r²SCAN+U gives monoclinic Cs2Np2O7 (C2/m) a largest sphere-integrated spin magnetic moment of 0.86 μ_B.
r²SCAN gives Ti10FeAs5 (I422) a largest sphere-integrated spin magnetic moment of 1.94 μ_B.
r²SCAN+U predicts that tetragonal RbTl2Cu2F7 (I4/mmm) has a largest sphere-integrated spin magnetic moment of 0.79 μ_B.
r²SCAN+U gives cubic YCrF6 (Fm-3m) a largest sphere-integrated spin magnetic moment of 2.41 μ_B.
r²SCAN+U gives tetragonal Sr2CaCu2O4Cl2 (I4/mmm) a largest sphere-integrated spin magnetic moment of 0.56 μ_B.
r²SCAN predicts that cubic ScFeGa3 (Pm-3m) has a largest sphere-integrated spin magnetic moment of 2.27 μ_B.
r²SCAN+U predicts that σ-Ni2P2O7 has a largest sphere-integrated spin magnetic moment of 1.74 μ_B and a stabilization energy of the best altermagnetic state over the best competing magnetic state of -3.1 meV per magnetic atom.
r²SCAN predicts that ScTiIn2 (P4/mmm) has a largest sphere-integrated spin magnetic moment of 1.46 μ_B.
r²SCAN+rVV10 gives monoclinic Ba6AsSe3S2 (C2/m) a largest sphere-integrated spin magnetic moment of 0.57 μ_B.
r²SCAN gives hexagonal Sc8CoAl3 (P63mc) a largest sphere-integrated spin magnetic moment of 0.78 μ_B and a stabilization energy of the best altermagnetic state over the best competing magnetic state of -4.8 meV per magnetic atom.
r²SCAN+U gives monoclinic MgNiF5 (C2/c) a largest sphere-integrated spin magnetic moment of 0.91 μ_B, a mean spin splitting ⟨ΔEs⟩ of the filled bands (topmost 1 eV) of 0.029 eV, an avg. spin splitting (CBM to CBM + 1 eV) of 0.062 eV and a stabilization energy of the best altermagnetic state over the best competing magnetic state of 0.0 meV per magnetic atom.
r²SCAN gives orthorhombic YCoZn2 (Cmcm) a largest sphere-integrated spin magnetic moment of 1.32 μ_B.
r²SCAN+rVV10 gives rhombohedral BiCrTe2 (R-3m) a largest sphere-integrated spin magnetic moment of 3.04 μ_B.
r²SCAN+U gives monoclinic SrCa2CoF8 (P2/m) a largest sphere-integrated spin magnetic moment of 2.72 μ_B.
r²SCAN+U predicts that monoclinic HfV2O6 (C2/m) has a largest sphere-integrated spin magnetic moment of 0.73 μ_B.
r²SCAN gives orthorhombic SrFe2Al10 (Cmcm) a largest sphere-integrated spin magnetic moment of 1.60 μ_B, a mean spin splitting ⟨ΔEs⟩ of the filled bands (topmost 1 eV) of 0.044 eV, an avg. spin splitting (CBM to CBM + 1 eV) of 0.053 eV, a maximum spin polarisation of the current of 13 % and a stabilization energy of the best altermagnetic state over the best competing magnetic state of 3.8 meV per magnetic atom.
r²SCAN+U predicts that monoclinic FeP2O7 (P21) has a largest sphere-integrated spin magnetic moment of 4.05 μ_B, a mean spin splitting ⟨ΔEs⟩ of the filled bands (topmost 1 eV) of 0.026 eV and an avg. spin splitting (CBM to CBM + 1 eV) of 0.026 eV.
r²SCAN gives HfTi2Sn (P4/mmm) a largest sphere-integrated spin magnetic moment of 0.83 μ_B and a stabilization energy of the best altermagnetic state over the best competing magnetic state of -57 meV per magnetic atom.
r²SCAN+rVV10 gives triclinic C20H20Cl2MnN4O2 (P-1) a largest sphere-integrated spin magnetic moment of 4.24 μ_B.
r²SCAN+U+rVV10 predicts that monoclinic FeGa2Cl8 (C2/c) has a largest sphere-integrated spin magnetic moment of 3.63 μ_B.
r²SCAN gives CrMn2GeN (P-4m2) a largest sphere-integrated spin magnetic moment of 3.24 μ_B.
r²SCAN predicts that tetragonal Zr4FePd (P4/mcc) has a largest sphere-integrated spin magnetic moment of 2.06 μ_B.
r²SCAN gives monoclinic NiMn10N8 (C2/m) a largest sphere-integrated spin magnetic moment of 3.32 μ_B.
r²SCAN gives tetragonal V2Co2Pd (P4/mbm) a largest sphere-integrated spin magnetic moment of 0.70 μ_B, a mean spin splitting ⟨ΔEs⟩ of the filled bands (topmost 1 eV) of 0.046 eV, an avg. spin splitting (CBM to CBM + 1 eV) of 0.048 eV, a maximum spin polarisation of the current of 22 % and a stabilization energy of the best altermagnetic state over the best competing magnetic state of -0.7 meV per magnetic atom.
r²SCAN+rVV10 gives EuAg2SiSe4 (I222) a largest sphere-integrated spin magnetic moment of 6.91 μ_B.
r²SCAN predicts that tetragonal VSb2 (I4/mcm) has a largest sphere-integrated spin magnetic moment of 2.14 μ_B.
r²SCAN gives orthorhombic FePt6Zn5 (Immm) a largest sphere-integrated spin magnetic moment of 3.44 μ_B.
r²SCAN+rVV10 gives orthorhombic CuH3IO6·H2O (P212121) a largest sphere-integrated spin magnetic moment of 0.67 μ_B, a mean spin splitting ⟨ΔEs⟩ of the filled bands (topmost 1 eV) of 0.004 eV, an avg. spin splitting (CBM to CBM + 1 eV) of 0.002 eV and a stabilization energy of the best altermagnetic state over the best competing magnetic state of 0.1 meV per magnetic atom.
r²SCAN gives tetragonal Nb2VPt (P42/mmc) a largest sphere-integrated spin magnetic moment of 1.55 μ_B.
r²SCAN+U gives Li2Fe5(PO4)4 (P-1) a largest sphere-integrated spin magnetic moment of 3.47 μ_B.
r²SCAN+U gives trigonal Tl3MgNi2F9 (P-3m1) a largest sphere-integrated spin magnetic moment of 1.76 μ_B.
r²SCAN gives orthorhombic La5Co2Cu2 (Ima2) a largest sphere-integrated spin magnetic moment of 0.38 μ_B, a mean spin splitting ⟨ΔEs⟩ of the filled bands (topmost 1 eV) of 0.019 eV and an avg. spin splitting (CBM to CBM + 1 eV) of 0.011 eV.